Computed values

Q: What does RPBE//r2SCAN+rVV10 give for the etch step (*O)3Si(OH) + HF(g) + HF(g) → (*O)3SiF + HF(g) + H2O(g) (HF replacing OH, with a second HF as the proton's relay) on amorphous SiO2 with 1.4 free OH per nm² (at the Si that starts bonded to O at 1.62, O at 1.64, O at 1.64 and O at 1.66 Å, whose 1.62 Å bond breaks, 1.45 nm² cell) (remark: r2SCAN+rVV10 missed its lab check on barriers; one patch of a glass that a learned potential made; one site of one small amorphous model; other bonds change too; the surface is metastable, as it has a lower form)?
A: The forward barrier from the adsorbed state is 0.94 eV.

Task: estimate the RPBE//r2SCAN+rVV10 result for the reaction Si3H8(g) → Si3H7* + H* (dissociative adsorption) at the two atoms of one dimer (bare Ge and bare Ge) on 2×1-reconstructed clean Ge(001) (A = 2.56 nm² per surface cell) (remark: r2SCAN+rVV10 missed its lab check on barriers).
Answer: Ea (relative to the adsorbed state) 0.33 eV, ΔE‡ measured from the infinitely separated reactants 0.82 eV, Ea,rev 1.46 eV and overall kinetic barrier (largest cumulative energy climb between any state and a later one) 0.82 eV